We ran r²SCAN+rVV10 on the Na(110) [Im-3m]/TiTc(100) [Pm-3m] interface, lattice match 4 and found that its separation work is 1.47 J m-2, its minimum interfacial distance is 3.08 Å and its contact potential difference (CPD) is -1.45 eV.
When the LaCuO3(10-14) [R-3c]/AlInP2(112) [P-4m2] [zincblende (110)] interface is calculated with r²SCAN+rVV10 (remark: this method failed a lab check: work of separation), the separation work is 2.82 J m-2.
When the CaTe(100) [Fm-3m]/InTaO4(010) [P2/c] interface is calculated with r²SCAN+rVV10, the separation work is 0.753 J m-2, the minimum interfacial distance is 2.38 Å and the interface dipole barrier is 0.0302 eV.
When the PaIr3(100) [Pm-3m]/CoPt(001) [P4/mmm] interface is calculated with r²SCAN+rVV10, the separation work is 5.11 J m-2, the minimum interfacial distance is 2.45 Å and the contact potential difference (CPD) is 0.708 eV.
When P63/mmc AgAlO2(10-10) on F-43m InP(100), fit 2 is calculated with r²SCAN+rVV10, the separation work is 0.796 J m-2, the minimum interfacial distance is 2.18 Å and the interface dipole barrier is -0.0978 eV.
We ran r²SCAN+rVV10 on the GeSb2Te4(0001) [R-3m]/Na3As(0001) [P6_3/mmc] interface and found that its separation work is 0.467 J m-2, its minimum interfacial distance is 3.17 Å and its interface dipole barrier is 1.78 eV.
When the CoPt(101) [P4/mmm]/CaAl4O7(100) [C2/c] interface is calculated with r²SCAN+rVV10 (remark: this method failed a lab check: work of separation), the separation work is 0.869 J m-2.
We ran r²SCAN+rVV10 on P63/mmc Re(10-10) on R-3c NdAlO3(10-11) (remark: this method failed a lab check: work of separation) and found that its separation work is 1.58 J m-2.
We ran r²SCAN+rVV10 on the In(101) [I4/mmm]/Cu3Sn(100) [Pmmn] interface and found that its separation work is 1.42 J m-2, its minimum interfacial distance is 2.70 Å and its contact potential difference (CPD) is -0.904 eV.
When the ZrC(100) [Fm-3m]/Ag2GeO3(001) [P2_12_12_1] interface is calculated with r²SCAN+rVV10 (remark: this method failed a lab check: work of separation), the separation work is 1.99 J m-2.
We ran r²SCAN+rVV10 on the Cu3Sn(001) [Pmmn]/ZnSe(100) [F-43m] interface (remark: this method failed a lab check: work of separation) and found that its separation work is 0.820 J m-2.
When the MoO2(010) [P2_1/c]/TiAlN2(001) [P4/mmm] [rock salt (100)] interface is calculated with r²SCAN+rVV10, the separation work is 2.14 J m-2, the minimum interfacial distance is 1.84 Å and the contact potential difference (CPD) is 4.37 eV.
We ran r²SCAN+rVV10 on Pbcn MgTe2O5(010) on Fd-3m Ge(111) and found that its separation work is 0.812 J m-2, its minimum interfacial distance is 1.94 Å and its interface dipole barrier is -0.384 eV.
We ran r²SCAN+rVV10 on the InGaSb2(100) [P-4m2] [zincblende (110)]/Sr4P2O(001) [I4/mmm] interface and found that its separation work is 0.654 J m-2, its minimum interfacial distance is 2.48 Å and its interface dipole barrier is 1.61 eV.
We ran r²SCAN+rVV10 on the Ba2ZnAs2(110) [Ibam]/AlInN2(100) [Pmc2_1] [wurtzite (11-20)] interface and found that its separation work is 0.919 J m-2, its minimum interfacial distance is 2.58 Å and its interface dipole barrier is -1.69 eV.
We ran r²SCAN+rVV10 on corundum-structured Al2O3(11−20) with a W(110) overlayer (remark: this method failed a lab check: a work of adhesion's change between two substrates) and found that its ideal work of separation (W_sep) is 2.09 J m-2, its min(W_sep, 2γ_metal) is 2.09 J m-2 and its Young's contact angle is 118 degrees.